{"compound": "C6H12N2O5S", "space_group": "P-1", "method": "r2SCAN+rVV10", "bulk modulus B_0 [GPa]": 22}
{"compound": "Rh6Fe5Ge", "space_group": "P2/m", "method": "r2SCAN", "Drude plasma energy ħΩ_p [eV]": 3.72, "root-mean-square Fermi velocity [×10⁵ m/s]": 4.91, "ρ_0λ product [×10⁻¹⁶ Ω m²]": 21.1, "lowest plasma frequency ω_p [eV]": 3.40, "largest intraband plasma frequency [eV]": 4.10, "resistivity–mean free path product along the best axis [×10⁻¹⁶ Ω m²]": 17.6}
{"compound": "AgCaO2", "space_group": "Cmme", "method": "r2SCAN", "CIELAB lightness L*": 69, "color coordinate a*": 6, "CIE b*": 10, "CIELAB chroma C*": 12}
{"compound": "InPtLa", "space_group": "Pnma", "method": "r2SCAN", "CIELAB lightness L*": 75, "color coordinate a*": -1, "CIE b*": 1, "CIELAB chroma C*": 1}
{"compound": "Ga3CrY3Ge2", "space_group": "P-62m", "method": "r2SCAN", "volume per atom [Å³/atom]": 20}
{"compound": "C6H5O3N", "space_group": "P21/m", "method": "r2SCAN+rVV10 shifted to the HSE06 gap", "refractive index n (λ → ∞)": 1.81, "ε_∞": 3.26, "n at 589 nm": 1.87, "long-wavelength birefringence": 0.521, "birefringence Δn at 589 nm": 0.603, "Abbe's number": 16}
{"compound": "CoY2La", "space_group": "Cmcm", "method": "r2SCAN", "electric field gradient (EFG) V_zz at lanthanum nuclei [×10²¹ V/m²]": -8.90, "asymmetry parameter of the electric field gradient at La": 0.80, "La quadrupolar coupling constant C_Q (absolute value) [MHz]": 44.3, "La NQR frequency ν_NQR (highest line) [MHz]": 8.84, "electric field gradient (EFG) V_zz at yttrium nuclei [×10²¹ V/m²]": -2.27, "asymmetry parameter of the electric field gradient at Y": 0.84}
{"compound": "Rh2In2O7", "space_group": "Fd-3m", "method": "r2SCAN", "⟨q_Bader⟩(In) [e]": 1.97, "⟨q_Bader⟩(Rh) [e]": 1.69, "⟨q_Bader⟩(O) [e]": -1.05}